Computed values

subsurface interstitial N under the Si-terminated TaSi2(10-12) surface, the most weakly bound atom of an adsorbed layer of 9.8 N atoms/nm² (10 per cell), with the others left on the surface, most stable site 2.15 to 4.3 Å deep
functional: r2SCAN+rVV10 on rescaled rev-vdW-DF2 geometries
remark: the same calculation in rev-vdW-DF2 missed its lab check on pure metals; the layer reconstructs the surface, and other reconstructions may be lower
energy relative to adsorbed N: 2.02 eV

amorphous mixed oxide of indium, gallium and zinc in the atomic proportions 1:3:2, Ga atom (bonded to 4 O; 3.10 Å from the defect) at an O vacancy (charge +2; the missing O was bonded to 2 Ga; nearest metals Ga at 1.6 Å, Ga at 2.7 Å, Zn at 2.8 Å, Ga at 3.1 Å and In at 3.5 Å)
functional: r²SCAN
remark: such values missed their lab check; a learned potential made the glass; includes a lasting rearrangement of the glass; the sign means little, as η is near 1
C_Q (e²qQ/h) of ⁷¹Ga: -12.4 MHz
electric-field-gradient (EFG) asymmetry η: 0.99

amorphous Ga-Zn oxide (Ga:Zn = 1:5), Ga atom (bonded to 4 O at 1.81 to 1.94 Å), defect-free, quenched sample 4
functional: LAK on r2SCAN geometries
remark: such values missed their lab check; a learned potential made the glass
C_Q (e²qQ/h) of ⁷¹Ga: 21.1 MHz

amorphous mixed oxide of indium, gallium and zinc in the atomic proportions 3:2:1, O atom (neighbours Ga at 1.82 Å (which has 4 O), Ga at 1.93 Å (4 O), In at 2.08 Å (5 O); 2.7 Å from the defect) at an O vacancy (charge +2; the missing O was bonded to 2 In and 1 Ga; nearest metals In at 2.0 Å, In at 2.4 Å, Ga at 2.6 Å, Ga at 3.0 Å and Ga at 3.4 Å), 1 eV broadening, energies calibrated against the measured ZnO peak
functional: r2SCAN with a full core hole
remark: such values missed their lab check; a learned potential made the glass
O K-edge absorption onset at a cross section of 0.25 Mb: 532.61 eV
center of mass of the O K-edge XAS spectrum between 528 and 548 eV: 538.56 eV
location of the 1st of 3 maxima in the O K-edge absorption cross-section: 534.4 eV
O K-edge absorption peak energy (2nd of 3 peaks): 536.6 eV
photon energy at the 3rd of 3 O K-edge absorption maxima: 543.6 eV

clean (100) face of silicon with p(2×2)-ordered buckled dimers, band of the Si-Cl stretch of Cl bonded to Si (one mode per cell) at the reacting site after the step HfCl4 → HfCl3* + Cl*, simulation cell of 1.2 nm²
functional: r2SCAN+rVV10
remark: the product may have lower forms
vibrational frequency in the harmonic approximation: 528 cm-1

rearranged, otherwise bare β-Si3N4(0001) slab with Cl adatoms at an areal density of 2.7 nm⁻², reaction 1/2 Cl2(g) → Cl(surface), cell area 1.50 nm²
functional: HSE06//r2SCAN+rVV10
remark: not checked against measurements; a rebuilt layer, which a real surface needn't reach; its edge-sharing tetrahedra may be unusually reactive
avg. reaction energy, zero to current coverage: -2.05 eV

V_Ga + 3 H near the Al2SiO5/GaN(0001) interface, 3.5 Å inside GaN from interface 1, Al2SiO5/GaN on the (0001) Ga face
functional: r²SCAN
remark: one site in one model; the defect moves or rebonds away from this site; includes a wider rearrangement of the stack; an unsure charge correction; its depth differs with its charge; not checked against measurements
binding energy (positive if bound) relative to 3 separate atoms of interstitial H 5.1 Å into the GaN (Fermi level at the VBM of GaN): 4.70 eV

bare Mo(110), C atom (bonded to H, 2 C and Hf, and to Mo of the surface) of intact adsorbed Hf(MeCp)2Me(OMe), coverage 0.65 per nm²
functional: r2SCAN on r2SCAN+rVV10 geometries
remark: partly dissociated, with a bond stretched by over 18%; at best metastable, as a reacted form is lower
ground-state QTAIM charge of C: -0.38 e
Bader charge of C with the core hole (hole charge included): -1.29 e
extra electrons in the adsorbate's Bader volumes with the core hole relative to the ground state (overestimate of charge transfer): 0.71

monoclinic HfO2 in P21/c, Tc on Hf's site, charge -1, spin 1, about C1 symmetry, nucleus: Hf with 7 O at 2.04 to 2.24 Å, 3.15 Å from the atom with the most spin
functional: HSE06
spin density integrated over the atom's Voronoi cell: 0.001 electrons

the reaction Cu(dmap)2* → Cu(dmap)* + dmap* on Al-terminated θ-CuAl2(001) precovered with 5.5 C2H5 per nm², 1.83 nm² cell, dmap: 1-dimethylamino-2-propoxide
functional: RPBE//rev-vdW-DF2
remark: the surface itself rearranges; the layer rearranges into a higher form than its reference, and a lower one may exist; the clean surface was searched harder than the layer; the clean surface's value is doubtful
ΔΔE_TS (covered − clean, each vs. gas phase): 6.14 eV

the reaction BHBr2* → BBr2* + H* on W(110)
functional: harmonic transition-state theory on rev-vdW-DF2
remark: this method missed its lab check on barriers
log10 of the reverse rate constant in s⁻¹ at 300 °C, per site at unit coverages: 8.5

bare rhodium (111) substrate, band of the skeletal bend at B bonded to two F and two Rh (mixed with the antisymmetric Rh-B stretch of B bonded to two F and two Rh; the lower in wavenumber of 2 such; one mode per cell) at the reacting site before the step F* + BF2* → BF3 (earlier: BF3 dissociates at its bond to F), simulation cell of 1.0 nm²
functional: rev-vdW-DF2
remark: such values missed their lab check in r2SCAN+rVV10
vibrational frequency in the harmonic approximation: 315 cm-1

reaction Co(iPr-dad)2* → Co(CH3CH(CH3)NCHCNCH(CH3)CH3)(iPr-dad)* + H* on Co/Si-terminated CoSi(100) precovered with 10.2 H per nm², 1.56 nm² cell, iPr-dad: 1,4-diisopropyl-1,4-diazabutadiene
functional: rev-vdW-DF2
remark: this method missed its lab check on clean surfaces' barriers; any barrier to entering the layer is left out
ETS relative to the gas-phase reactant: 0.24 eV

SiBr2Cl* dissociation to SiBr2* and Cl* on Mo/Si-terminated t-MoSi2(110)
functional: rev-vdW-DF2
remark: this method missed its lab check; the saddle has no imaginary mode on a rigid slab
activation energy (Ea) relative to the adsorbed reactant state: 0.30 eV

parallel CdI2-type ZnCl2-on-HfS2 bilayer in AbC AbC registry, registry given bottom first, anions in caps, strained to a shared lattice constant a
functional: optB86b-vdW
remark: not checked against measurements
vertical separation between the closest atomic planes of neighboring layers: 3.020 Å
dipole potential step (upper vacuum relative to lower vacuum): 77.8 mV
rigid-layer shear mode frequency: 17.5 cm-1
out-of-plane rigid-layer mode frequency: 34.9 cm-1

amorphous SiO2 with a surface OH concentration of 4.1 × 10¹⁴ cm⁻², etch step (*O)SiF3 + HF(g) → *OH + SiF4(g) (HF breaking the last Si-O back bond; once the site has reacted with 2 HF), 1.45 nm² cell, Si site starting with 1.56, 1.57 and 1.57 Å bonds to F and one 1.60 Å bond to O
functional: r2SCAN+rVV10
remark: not checked against measurements; one patch of a glass that a learned potential made; one site of one small amorphous model; the surface is metastable, as it has a lower form
initial-state adsorption energy E_ads (negative values indicate binding): -0.65 eV